{"formula": "MgSiO2(TeO3)", "sg": "Pbcn", "xc": "r²SCAN+rVV10", "volume [Å^3/atom]": 15}
{"formula": "Mg3SnP2Se2", "sg": "Pmc21", "xc": "DFT-r2SCAN", "volume [Å^3/atom]": 26}